Relaxed structures from a DFT study of an S vacancy near the interface of amorphous Al2O3 on monolayer MoS2

They can include metastable forms and reference structures, such as a clean host or a free molecule. Learned potentials proposed many of the starting structures, and made any amorphous part.

A reaction's end (Al60H9Mo16O94S31, charge +1), relaxed in r2SCAN+rVV10:
210
Lattice="12.6898 0 0 0 10.9897 0 0 0 19.6064" pbc="T T T"
S 3.503 1.77 1.511
S 6.684 1.777 1.516
S 1.88 4.519 1.526
S 5.087 4.522 1.503
S 8.289 4.598 1.547
S 11.376 4.598 1.542
S 0.234 7.274 1.521
S 3.5 7.258 1.497
S 6.748 7.275 1.547
S 1.898 9.999 1.535
S 5.111 10.002 1.526
S 0.27 1.796 1.582
S 9.825 1.802 1.553
S 8.289 9.955 1.559
S 11.345 9.953 1.569
Mo 1.903 0.869 3.067
Mo 5.088 0.859 3.069
Mo 8.249 0.855 3.092
Mo 11.399 0.851 3.105
Mo 0.299 3.64 3.105
Mo 3.491 3.608 3.064
Mo 6.671 3.62 3.075
Mo 9.835 3.657 3.106
Mo 5.089 6.346 3.066
Mo 1.893 6.358 3.056
Mo 8.292 6.385 3.139
Mo 11.368 6.395 3.119
Mo 0.275 9.08 3.083
Mo 3.509 9.08 3.06
Mo 6.694 9.088 3.107
Mo 9.823 9.057 3.167
S 0.316 1.785 4.645
S 3.498 1.772 4.613
S 6.659 1.785 4.638
S 9.826 1.797 4.639
S 1.911 4.541 4.63
S 5.074 4.519 4.624
S 0.307 7.253 4.645
S 3.49 7.255 4.618
S 1.897 9.996 4.576
S 5.076 10.016 4.632
S 8.234 4.549 4.669
S 11.422 4.586 4.658
S 6.666 7.248 4.664
S 9.839 7.27 4.705
S 8.26 10.023 4.689
S 11.404 10.013 4.679
H 1.945 10.607 6.589
H 8.324 7 6.766
H 9.042 2.051 7.068
H 3.227 2.293 7.306
O 11.441 3.475 7.299
O 2.258 2.604 7.355
O 2.286 10.878 7.456
O 10.569 9.103 7.648
O 11.691 6.539 7.663
O 8.525 6.867 7.703
O 12.357 0.612 7.837
O 4.731 2.006 7.782
O 9.45 1.669 7.851
O 0.77 8.868 7.861
O 6.67 4.513 7.987
Al 11.252 2.001 8.144
O 3.881 4.753 8.107
Al 12.05 4.854 8.104
O 1.113 5.313 8.061
Al 10.258 7.496 8.15
Al 1.356 1.285 8.233
Al 12.011 9.838 8.221
Al 0.804 7.113 8.291
O 2.752 7.547 8.316
Al 5.274 3.571 8.401
O 4.543 9.872 8.431
Al 2.229 4.02 8.479
Al 2.539 9.353 8.465
Al 7.135 6.034 8.587
O 5.629 7.097 8.575
Al 5.177 0.587 8.703
Al 3.971 6.378 8.768
O 6.845 1.091 9.143
O 0.544 2.741 9.222
Al 8.569 1.426 9.395
Al 5.516 8.692 9.351
O 2.392 1.071 9.668
O 11.622 4.786 9.843
O 10.144 7.12 9.846
O 10.899 1.919 9.911
O 0.27 7.277 10.001
O 12.025 9.869 10.013
O 9.386 0.044 10.124
O 5.299 3.377 10.205
O 2.676 3.737 10.169
O 6.866 9.366 10.193
O 2.178 9.614 10.242
O 7.618 6.137 10.294
O 4.886 0.511 10.519
O 3.724 6.137 10.533
Al 1.67 2.364 10.653
O 8.068 2.548 10.685
Al 11.836 3.236 10.669
Al 11.566 6.354 10.729
Al 11.239 0.285 10.789
Al 6.241 1.911 10.869
O 4.662 8.541 10.885
Al 0.596 8.817 10.901
Al 3.147 0.103 10.953
Al 8.229 10.099 10.999
Al 4.039 4.435 11.121
Al 8.963 7.073 11.242
O 0.172 0.9 11.386
Al 3.427 7.539 11.635
O 9.18 8.788 11.643
Al 5.645 9.948 11.711
O 0.545 3.217 11.846
Al 6.888 5.571 11.789
O 7.1 0.167 11.985
O 10.615 3.493 12.042
Al 8.904 3.076 12.114
O 10.269 6.195 12.087
O 2.653 1.643 12.151
O 1.762 7.908 12.159
O 5.367 4.946 12.31
O 12.6 5.669 12.265
O 12.046 8.376 12.311
O 3.93 10.31 12.427
O 10.642 10.825 12.48
O 5.91 2.275 12.638
O 7.779 4.295 12.71
O 2.911 4.373 12.663
O 7.795 6.781 12.716
Al 10.486 9.085 12.824
Al 0.8 1.512 12.904
Al 1.047 4.404 13.101
Al 11.003 4.912 13.089
Al 0.453 7.146 13.146
O 6.226 9.023 13.159
O 8.888 1.769 13.299
O 4.027 7.114 13.318
Al 7.111 1.244 13.618
Al 3.263 2.689 13.627
Al 6.143 3.82 13.711
O 1.457 0.005 13.79
Al 10.383 0.987 13.772
Al 3.192 10.809 13.88
Al 3.418 5.584 14.032
O 12.061 1.505 14.087
O 1.53 2.823 14.149
Al 8.208 5.742 14.095
Al 4.935 8.381 14.147
O 1.571 5.867 14.175
O 9.341 8.871 14.225
O 12.236 4.307 14.325
O 9.729 4.793 14.343
O 4.393 3.877 14.504
Al 7.479 9.162 14.644
O 3.793 1.275 14.673
O 12.045 7.066 14.729
O 6.918 2.609 14.839
O 6.66 5.263 14.819
O 6.978 10.914 14.798
O 3.709 9.484 14.942
O 11.777 9.678 14.91
Al 0.298 10.91 15.088
O 10.03 0.395 15.399
Al 12.669 2.794 15.383
O 6.076 8.23 15.465
Al 0.163 5.582 15.674
O 8.619 6.593 15.702
Al 9.986 9.63 15.738
O 3.689 5.856 15.826
Al 10.313 6.927 15.921
Al 9.989 4.275 16.046
Al 12.588 8.363 15.996
O 10.886 2.778 16.244
O 1.204 9.604 16.21
O 0.521 1.244 16.273
Al 4.478 4.323 16.271
Al 4.149 1.416 16.421
O 8.304 9.612 16.388
O 0.779 4.064 16.482
O 11.138 5.524 16.546
Al 2.938 9.503 16.519
Al 7.07 2.732 16.602
Al 7.177 5.492 16.591
O 1.015 6.986 16.624
Al 7.117 10.979 16.634
O 10.882 8.362 16.739
Al 9.914 1.426 16.785
O 3.431 2.988 16.848
O 8.413 4.103 16.788
O 5.801 1.297 16.899
O 5.978 4.086 17.056
Al 2.698 6.609 17.131
O 3.066 0.179 17.223
O 8.217 1.404 17.163
Al 5.65 8.06 17.165
O 3.71 8.124 17.327
Al 2.051 3.799 17.648
Al 1.431 0.779 17.672
O 6.431 6.651 17.661
O 6.023 9.766 17.683
O 10.653 0.468 18.14
O 2.696 5.276 18.219
H 11.674 0.166 18.379
H 5.517 10.194 18.383
O 1.591 2.33 18.578
O 0.276 10.835 18.592
H 10.069 0.209 18.865
H 0.457 10.243 19.329
H 1.021 2.35 19.373

A reaction's end (Al60H9Mo16O94S31, charge +1), relaxed in HSE06+D3(BJ):
210
Lattice="12.6898 0 0 0 10.9897 0 0 0 19.6064" pbc="T T T"
S 3.674 1.646 1.564
S 0.466 1.669 1.632
S 6.852 1.655 1.571
S 10.013 1.683 1.589
S 2.073 4.395 1.579
S 5.258 4.395 1.558
S 8.457 4.449 1.592
S 11.579 4.447 1.587
S 0.445 7.147 1.567
S 3.679 7.139 1.557
S 6.899 7.149 1.593
S 2.079 9.873 1.584
S 5.283 9.879 1.585
S 8.456 9.859 1.598
S 11.547 9.86 1.602
H 10 7.162 2.163
Mo 2.083 0.738 3.103
Mo 5.263 0.737 3.107
Mo 8.433 0.738 3.114
Mo 11.583 0.731 3.124
Mo 0.486 3.514 3.136
Mo 3.67 3.481 3.105
Mo 6.849 3.496 3.107
Mo 10.021 3.531 3.135
Mo 2.076 6.233 3.092
Mo 5.266 6.221 3.101
Mo 8.461 6.252 3.147
Mo 11.568 6.26 3.128
Mo 0.454 8.958 3.11
Mo 3.684 8.957 3.105
Mo 6.879 8.966 3.136
Mo 10.009 8.958 3.165
S 3.671 1.645 4.636
S 6.842 1.661 4.649
S 2.092 4.418 4.65
S 5.254 4.394 4.643
S 3.67 7.129 4.64
S 2.071 9.868 4.598
S 5.262 9.892 4.649
S 0.494 1.658 4.654
S 10.011 1.672 4.651
S 8.415 4.429 4.674
S 11.61 4.463 4.667
S 0.483 7.127 4.652
S 6.851 7.123 4.666
S 10.022 7.152 4.702
S 8.453 9.906 4.688
S 11.58 9.894 4.678
H 1.916 10.595 6.599
H 8.28 7.043 6.803
H 9.127 2.31 7.228
H 3.227 2.329 7.322
O 2.255 2.627 7.339
O 11.359 3.534 7.327
O 2.269 10.888 7.445
O 10.553 9.141 7.635
O 11.638 6.585 7.684
O 8.495 6.908 7.731
O 12.347 0.644 7.825
O 4.715 2.042 7.768
O 0.742 8.896 7.847
O 9.475 1.728 7.905
O 6.616 4.572 8.004
O 3.829 4.786 8.112
Al 11.995 4.904 8.127
O 1.06 5.344 8.05
Al 1.349 1.305 8.208
Al 11.316 2.071 8.233
Al 10.224 7.558 8.195
Al 11.99 9.877 8.219
Al 0.764 7.148 8.302
O 2.714 7.574 8.307
Al 5.229 3.609 8.41
O 4.535 9.899 8.428
Al 2.172 4.042 8.473
Al 2.51 9.374 8.477
Al 7.096 6.081 8.623
O 5.591 7.14 8.588
Al 5.144 0.62 8.701
Al 3.933 6.412 8.774
O 6.812 1.092 9.127
O 0.483 2.758 9.148
Al 8.527 1.423 9.399
Al 5.502 8.734 9.376
O 2.35 1.106 9.652
O 11.555 4.852 9.854
O 10.087 7.232 9.894
O 10.907 1.946 9.985
O 0.223 7.322 9.995
O 12.012 9.911 9.998
O 9.355 0.063 10.149
O 5.227 3.388 10.194
O 2.587 3.748 10.159
O 6.865 9.365 10.235
O 2.149 9.656 10.232
O 7.58 6.199 10.318
O 4.842 0.547 10.503
O 3.672 6.161 10.525
Al 1.565 2.363 10.639
O 8.008 2.594 10.635
Al 11.727 3.333 10.725
Al 11.236 0.3 10.816
Al 11.513 6.434 10.755
Al 3.109 0.152 10.95
Al 6.192 1.93 10.859
O 4.633 8.569 10.893
Al 0.57 8.857 10.899
Al 3.962 4.447 11.102
Al 8.216 10.124 11.064
Al 8.912 7.161 11.314
O 0.193 0.908 11.381
Al 3.403 7.559 11.635
Al 5.616 9.968 11.735
O 0.461 3.247 11.825
Al 6.814 5.628 11.789
O 9.144 8.855 11.825
O 7.045 0.197 11.978
O 10.516 3.582 12.041
O 2.595 1.675 12.141
Al 8.812 3.143 12.069
O 10.228 6.272 12.103
O 1.744 7.94 12.126
O 12.547 5.709 12.236
O 5.296 4.974 12.274
O 12.038 8.426 12.295
O 3.893 10.357 12.417
O 10.642 10.842 12.485
O 5.869 2.295 12.614
O 2.848 4.39 12.632
O 7.687 4.337 12.684
O 7.72 6.814 12.734
Al 0.753 1.544 12.913
Al 10.532 9.12 12.992
Al 0.98 4.441 13.082
Al 10.926 4.984 13.095
Al 0.446 7.177 13.113
O 8.818 1.815 13.193
O 6.192 9.046 13.175
O 3.99 7.143 13.315
Al 7.076 1.267 13.601
Al 3.184 2.724 13.603
Al 10.313 1.06 13.692
Al 6.071 3.83 13.672
O 1.404 0.048 13.805
Al 3.138 10.851 13.864
Al 3.363 5.605 14.001
O 11.992 1.561 14.071
O 1.455 2.872 14.122
Al 8.088 5.75 14.098
O 1.536 5.892 14.123
Al 4.891 8.42 14.145
O 12.163 4.366 14.292
O 9.623 4.842 14.304
O 9.463 8.667 14.444
O 4.324 3.897 14.459
O 3.73 1.319 14.646
O 12.076 7.168 14.642
Al 7.468 9.164 14.73
O 6.866 2.635 14.805
O 6.537 5.267 14.8
O 6.94 10.926 14.778
O 3.635 9.512 14.918
O 11.713 9.769 14.907
Al 0.239 10.981 15.099
O 9.776 0.445 15.198
Al 12.574 2.855 15.367
O 6.011 8.261 15.473
Al 0.046 5.665 15.639
O 8.452 6.595 15.703
Al 10.119 7.147 15.728
O 3.619 5.864 15.804
Al 9.903 4.374 16.018
Al 12.523 8.399 15.962
Al 10.023 9.81 15.991
O 10.787 2.842 16.206
Al 4.438 4.346 16.211
O 0.484 1.321 16.254
O 1.118 9.668 16.251
Al 4.08 1.462 16.39
O 11.002 5.697 16.384
O 8.238 9.644 16.397
O 0.667 4.137 16.454
Al 2.864 9.546 16.494
Al 7.066 0.044 16.61
Al 7.022 2.777 16.564
Al 7.09 5.534 16.578
O 0.958 7.032 16.584
Al 9.841 1.418 16.652
O 10.883 8.366 16.748
O 3.364 3.042 16.803
O 8.334 4.157 16.769
O 5.732 1.333 16.866
O 5.909 4.108 17.041
O 8.155 1.462 17.119
Al 2.622 6.63 17.09
O 3.011 0.222 17.185
Al 5.565 8.098 17.16
O 3.627 8.157 17.301
O 10.559 0.029 17.472
Al 1.968 3.846 17.581
Al 1.357 0.794 17.66
O 6.319 6.677 17.662
O 5.952 9.804 17.671
H 11.325 10.923 18.054
O 2.567 5.321 18.207
H 5.388 10.271 18.29
O 1.533 2.379 18.535
H 0.478 9.916 18.793
O 0.405 10.868 18.777
H 1.017 2.396 19.352

A reaction's end (Al60H9Mo16O94S31, charge +1), relaxed in HSE06+D3(BJ):
210
Lattice="12.6898 0 0 0 10.9897 0 0 0 19.6064" pbc="T T T"
S 0.38 1.773 1.633
S 3.598 1.751 1.567
S 6.784 1.758 1.573
S 9.936 1.778 1.598
S 1.986 4.503 1.584
S 5.188 4.503 1.567
S 8.396 4.569 1.601
S 11.485 4.569 1.597
S 3.601 7.243 1.566
S 0.343 7.255 1.584
S 6.843 7.255 1.61
S 8.388 9.937 1.611
S 11.456 9.935 1.621
S 1.997 9.976 1.602
S 5.208 9.984 1.588
Mo 2.004 0.848 3.107
Mo 5.188 0.843 3.107
Mo 8.356 0.835 3.12
Mo 11.503 0.829 3.135
Mo 0.406 3.618 3.14
Mo 3.591 3.587 3.103
Mo 6.775 3.599 3.113
Mo 9.942 3.63 3.142
Mo 1.996 6.337 3.102
Mo 5.188 6.325 3.114
Mo 0.375 9.06 3.129
Mo 3.609 9.063 3.109
Mo 6.797 9.072 3.145
Mo 8.4 6.359 3.172
Mo 11.475 6.368 3.152
Mo 9.928 9.042 3.191
S 3.597 1.754 4.632
S 2.013 4.518 4.649
S 5.177 4.494 4.643
S 3.591 7.236 4.646
S 1.997 9.98 4.604
S 0.415 1.763 4.658
S 6.766 1.763 4.65
S 9.93 1.771 4.651
S 8.341 4.527 4.683
S 11.529 4.563 4.673
S 0.404 7.227 4.666
S 6.775 7.227 4.678
S 9.944 7.251 4.709
S 5.182 10.002 4.653
S 8.37 10.006 4.699
S 11.499 9.994 4.693
H 1.993 10.624 6.603
H 8.331 6.999 6.767
H 9.041 1.967 7.066
H 3.208 2.302 7.338
O 11.397 3.486 7.33
O 2.243 2.606 7.379
O 2.276 10.879 7.49
O 11.661 6.552 7.694
O 8.515 6.884 7.706
O 10.565 9.121 7.658
O 12.347 0.624 7.842
O 4.717 2.02 7.79
O 9.446 1.628 7.864
O 0.754 8.871 7.877
O 6.624 4.551 7.985
O 3.846 4.771 8.117
Al 12.014 4.864 8.123
O 1.077 5.319 8.072
Al 1.335 1.29 8.249
Al 11.241 2.007 8.166
Al 10.24 7.526 8.174
Al 12.003 9.852 8.229
Al 0.77 7.119 8.308
O 2.726 7.553 8.324
Al 5.244 3.592 8.398
O 4.551 9.877 8.447
Al 2.197 4.032 8.486
Al 2.509 9.35 8.486
Al 7.115 6.061 8.582
O 5.609 7.123 8.59
Al 5.154 0.594 8.704
Al 3.954 6.397 8.769
O 6.824 1.063 9.137
O 0.504 2.746 9.228
Al 8.545 1.385 9.396
Al 5.521 8.712 9.383
O 2.352 1.077 9.69
O 10.867 1.913 9.925
O 11.577 4.803 9.854
O 10.111 7.195 9.877
O 0.236 7.29 10.011
O 12.029 9.893 10.014
O 9.363 0.024 10.158
O 5.266 3.389 10.192
O 2.635 3.734 10.168
O 7.606 6.167 10.278
O 6.881 9.339 10.259
O 2.17 9.621 10.256
O 4.864 0.531 10.517
O 3.699 6.15 10.528
O 8.028 2.559 10.629
Al 1.622 2.365 10.665
Al 11.802 3.244 10.667
Al 11.526 6.377 10.733
Al 11.217 0.278 10.805
Al 6.21 1.921 10.84
O 4.66 8.552 10.91
Al 0.573 8.828 10.906
Al 3.137 0.115 10.957
Al 3.996 4.44 11.1
Al 8.238 10.089 11.081
Al 8.939 7.128 11.278
O 0.135 0.932 11.395
Al 3.408 7.553 11.624
Al 6.838 5.592 11.739
Al 5.648 9.94 11.746
O 0.505 3.237 11.845
O 9.174 8.813 11.818
O 7.077 0.155 12.011
Al 8.858 3.11 12.044
O 10.573 3.51 12.023
O 10.233 6.21 12.081
O 1.752 7.913 12.14
O 2.614 1.649 12.161
O 5.326 4.953 12.275
O 12.562 5.687 12.251
O 12.051 8.415 12.32
O 3.924 10.328 12.437
O 10.627 10.825 12.49
O 5.896 2.275 12.604
O 2.874 4.376 12.64
O 7.73 4.317 12.651
O 7.729 6.795 12.682
Al 0.751 1.535 12.914
Al 10.54 9.107 12.995
Al 1.003 4.426 13.093
Al 10.964 4.927 13.062
Al 0.447 7.16 13.121
O 8.832 1.813 13.206
O 6.226 9.018 13.209
O 4.005 7.133 13.309
Al 7.096 1.252 13.597
Al 3.197 2.706 13.613
Al 6.088 3.808 13.643
Al 10.324 1.043 13.699
O 1.415 0.031 13.796
Al 3.15 10.837 13.866
Al 3.381 5.597 13.988
Al 8.139 5.721 14.009
O 12.005 1.534 14.089
O 1.476 2.855 14.141
O 1.552 5.875 14.14
Al 4.902 8.398 14.145
O 12.181 4.338 14.306
O 9.66 4.825 14.29
O 9.452 8.648 14.44
O 4.345 3.884 14.467
O 3.746 1.3 14.658
O 6.58 5.26 14.732
O 12.069 7.14 14.655
Al 7.485 9.157 14.723
O 6.868 2.631 14.806
O 6.933 10.917 14.791
O 3.678 9.508 14.941
O 11.701 9.753 14.914
Al 0.251 10.951 15.095
O 9.764 0.424 15.2
Al 12.607 2.825 15.377
O 6.02 8.194 15.498
Al 0.051 5.635 15.645
O 8.454 6.574 15.676
Al 10.145 7.112 15.7
O 3.671 5.884 15.787
Al 9.943 4.33 15.997
Al 12.518 8.378 15.976
Al 10.027 9.786 15.997
O 10.812 2.804 16.214
Al 4.417 4.33 16.213
O 1.137 9.615 16.174
O 0.509 1.292 16.259
Al 4.087 1.434 16.401
Al 7.163 5.474 16.427
O 11.007 5.663 16.387
O 8.226 9.622 16.402
O 0.691 4.118 16.472
Al 2.849 9.546 16.49
Al 7.09 0.051 16.609
Al 7.028 2.761 16.563
O 0.957 6.999 16.594
Al 9.865 1.383 16.664
O 8.355 4.132 16.733
O 10.871 8.329 16.74
O 3.383 3.017 16.814
O 5.747 1.35 16.879
O 5.935 4.181 17.018
O 8.172 1.458 17.118
Al 2.619 6.61 17.06
Al 5.48 8.189 17.134
O 3.007 0.205 17.197
O 3.632 8.148 17.302
O 10.564 10.968 17.461
Al 1.988 3.826 17.606
Al 1.359 0.803 17.691
O 6.327 6.701 17.656
O 5.94 9.815 17.691
H 11.329 10.828 18.044
O 2.679 5.293 18.158
H 5.482 10.251 18.414
H 6.065 6.23 18.454
O 1.555 2.377 18.562
O 0.331 10.826 18.66
H 0.618 10.174 19.295
H 1.038 2.387 19.386
